Calculated properties

[r²SCAN+rVV10] Bi₂ScSr₂ (space group Ibam): spacing between the uppermost valence band and the next one of like spin = 0.00 eV
[r²SCAN+U] Pu₂MgBa₃O₉ (space group P-3m1): magnesium electric field gradient (Vzz) = 0.028 ×10²¹ V/m², quadrupole asymmetry parameter for magnesium = 0.00, Mg quadrupolar coupling constant CQ (absolute value) = 0.135 MHz, max. NQR freq. (Mg) = 0.041 MHz
[r2SCAN] CaMgIn4 (space group Immm): imaginary part of the interband dielectric function at 3 eV = 11, imaginary part of the interband dielectric function at 5 eV = 3.5
[r2SCAN] Ni₉Zr₂Y (space group P4/mmm): dip position in the reflection spectrum = 480 nm, dip reflectivity R_dip = 59 %
[r2SCAN] Pt₄PdCa₅ (space group P4/mmm): average QTAIM charge of Ca = 1.36 e, average QTAIM charge of Pd = -1.18 e, average QTAIM charge of Pt = -1.41 e
[r²SCAN+rVV10] BiLa₃NSe (space group P2₁/m): ε1 at 633 nm = 8.4, imaginary permittivity ε″ at 633 nm = 6.2
[r²SCAN+rVV10] BiSbTe₂ (space group P3m1): bulk modulus K = 29 GPa
[r2SCAN] La3Ni2PdSn3 (space group P-62m): L* = 78, a* = 1, b* value = 0.00, CIELAB chroma = 1
[r²SCAN+U shifted to the HSE06 gap] Ni₂Ba₂RbF₉ (space group R3m): optical absorption edge at 1 μm⁻¹ (direct transitions only) = 6.43 eV, theoretical energy difference ΔE (absorption onset minus band gap) = 0.04 eV, optical absorption edge at 10 μm⁻¹ (direct transitions only) = 6.73 eV, direct absorption coefficient at 589 nm = 0.00 per μm, ideal solar cell efficiency for a 0.5 μm thick absorber with direct absorption only = 0.0 %
[r2SCAN] Ca3Cd2Ga (space group P-3m1): volume-specific absorption cross-section σ_abs/V of a small sphere in H₂O (400–700 nm) = 30 μm²/μm³, volume-specific absorption cross-section σ_abs/V of a small sphere in H₂O (700–1350 nm) = 7.2 μm²/μm³
[r²SCAN+U] InCuF₅ (space group C2/c): shortest Cu–F bond length = 1.89 Å, shortest In–F bond length = 2.05 Å
[r²SCAN shifted to the HSE06 gap] Sc₂Se₃ (scandium sesquiselenide) (space group C2/m): n at 589 nm along the indicatrix axis 8° from the crystallographic c axis = 3.25, refractive index nb at 589 nm = 3.29, n(589 nm) nearly ⊥ bc = 3.34